DFT results

formula & space group & functional & superconducting temperature by isotropic Eliashberg theory, with spin-orbit coupling [K] \\
\hline
Nb2Ta2Ti & R-3m & isotropic Eliashberg theory in PBEsol, with spin-orbit coupling & 13.3 \\
Nb3Se2 & I4/mmm & isotropic Eliashberg theory in PBEsol, with spin-orbit coupling & 0.2 \\
Nb2Te2Se & P21/m & isotropic Eliashberg theory in PBEsol, with spin-orbit coupling & 1.5 \\
Bi4ZnLa2 & P-4m2 & isotropic Eliashberg theory in PBEsol, with spin-orbit coupling & 0.0 \\